{"compound": "GaInBi2O6", "space_group": "P-3m1", "method": "PBE", "remark": "doubtful: the gap is so narrow that the bands may be crossed or inverted", "calculated bandgap energy [eV]": 0.10}
{"compound": "SnMoS2Se2", "space_group": "P-6m2", "system": "+2% biaxial strain in the (0001) plane", "method": "rev-vdW-DF2", "unit-cell parameter a [Å]": 3.530, "c-axis length [Å]": 12.23, "density [g/cc]": 5.497, "mean distance to the closest neighbouring atom [Å]": 2.602, "shortest Sn–neighbor distance in the first coordination shell [Å]": 2.611, "maximum first-shell bond length around tin [Å]": 2.611}
{"compound": "TaNbSe5", "space_group": "Cm", "method": "PBE", "volume [Å3/atom]": 32.2}
{"compound": "NbTi2Hf3N6", "space_group": "Amm2", "system": "+1.5% uniaxial deformation along [100]", "method": "PBEsol", "maximum first-shell bond length around titanium [Å]": 2.241, "average strain perpendicular to the loading direction [%]": -0.230}
{"compound": "AlIn2ScO6", "space_group": "Cm", "system": "-0.5% uniaxial deformation along [100]", "method": "PBE", "unit-cell parameter a [Å]": 13.05, "cell parameter along the b axis [Å]": 3.275, "c-axis length [Å]": 6.261, "density [g/cc]": 5.054, "mean distance to the closest neighbouring atom [Å]": 1.956, "shortest In–neighbor distance in the first coordination shell [Å]": 2.008}
{"compound": "lanthanum vanadite (LaVO3)", "space_group": "Pnma", "system": "-0.5% equibiaxial strain in (001)", "method": "PBE", "net spin moment [μB/atom]": 0.40}
{"compound": "Ti8Si5Ge3", "space_group": "Pm", "system": "+3% uniaxial deformation along [010]", "method": "MACE-MPA-0 (machine-learned potential)", "strain-induced change in total energy [meV per atom]": 4.695, "σ_uniaxial (tensile > 0) [GPa]": 3.303}
{"compound": "Al2Ba", "space_group": "Fd-3m", "method": "PW91", "ΔH_f [eV per atom]": -0.31}
{"compound": "RuNiGeSi", "space_group": "P21", "system": "+1% uniaxial strain along [010], other dimensions held", "method": "PBEsol", "strain-induced change in total energy [meV per atom]": 1.134, "σ_uniaxial (tensile > 0) [GPa]": 2.992}
{"compound": "Ge9Si", "space_group": "R3m", "system": "-2% uniaxial deformation along [11-20]", "method": "PW91", "calculated bandgap energy [eV]": 0.15}
{"compound": "SnTeO4", "space_group": "Pnma", "method": "MACE-MPA-0 (machine-learned potential)", "softest optical mode frequency at q = 0 (negative if unstable) [1/cm]": -40.46}
{"compound": "Ga2ZnNa6", "space_group": "R-3m", "method": "PBEsol", "ΔH_f [eV per atom]": 0.01}
{"compound": "AgTe3", "space_group": "R3m", "system": "at the lattice parameters of InTe3", "method": "AM05", "calculated bandgap energy [eV]": 0.00, "measured": "unstrained AgTe3 (phase not stated): band gap = 0 eV (a metal, no gap)"}
{"compound": "Ti2Si4C5", "space_group": "R-3m", "method": "rVV10", "ΔH_f [eV per atom]": -0.21}
{"compound": "ZrSi3O8", "space_group": "P2/m", "method": "PBE", "density [g/cc]": 4.549, "mean distance to the closest neighbouring atom [Å]": 1.835, "unit-cell parameter a [Å]": 4.380, "cell parameter along the b axis [Å]": 2.831, "c-axis length [Å]": 8.934, "lattice angle β of the conventional cell [degrees]": 90.20}
{"compound": "PbZnPd4", "space_group": "P-6m2", "system": "at the lattice parameters of Ni4ZnPb", "method": "PBE", "density of states within about 0.2 eV of the Fermi energy [states/eV per atom]": 0.322}
{"compound": "Nb3SnPb2O9", "space_group": "P4/mmm", "system": "at the lattice parameters of Pb2SnTi3O9", "method": "PBE", "mean distance to the closest neighbouring atom [Å]": 2.142, "average nearest-neighbor distance at the 6-coordinate Nb site [Å]": 1.981}
{"compound": "cubic lead(II) fluoride", "method": "PBE", "electron band mass [m_e]": 0.69}
{"compound": "GaInTe2", "space_group": "P-6m2", "method": "PET-OMat-S+D3(BJ) (machine-learned potential)", "ΔH_f [eV per atom]": -0.29}
{"compound": "Al2AsSb", "space_group": "P3m1", "method": "PBEsol", "remark": "doubtful: the gap is so narrow that the bands may be inverted", "electron band mass [m_e]": 0.10}
{"compound": "Al3GaZn2O8", "space_group": "Cm", "system": "+1.6% equibiaxial strain in (100)", "method": "SCAN", "remark": "doubtful", "direction-averaged hole mass m_h (harmonic mean) [m_e]": 1.542}
{"compound": "zinc-blende CdTe", "space_group": "F-43m", "method": "PBE", "electron band mass [m_e]": 0.06, "measured": "electron mass = 0.11 m_e (density-of-states)"}
{"compound": "AlInO3", "space_group": "Pm-3m", "method": "vdW-DF-C09", "remark": "doubtful: it includes the strain energy of another functional's geometry", "ΔH_f [eV per atom]": -2.12}
{"compound": "GeCr2SiTe6", "space_group": "R3", "method": "LDA", "largest atomic spin magnetic moment [μ_B]": 3.420}